Within rev-vdW-DF2, Sn4SSe3 (Pm) is found to have a mean distance d_avg of the 3 nearest atoms from the Sn site of 2.779 angstrom.
Sn8SSe7 (Cm) was studied in rev-vdW-DF2, where its mean distance d_avg of the 3 nearest atoms from the Sn site equals 2.795 angstrom.
Sn8SSe5Te2 (Pm) was studied in rev-vdW-DF2, where its mean distance d_avg of the 3 nearest atoms from the Sn site equals 2.840 angstrom.
Within r2SCAN+rVV10, ordered SnSe₀.₅Te₀.₅ (P2₁/m, no. 11) is found to have a mean distance d_avg of the 3 nearest atoms from the Sn site of 2.874 angstrom.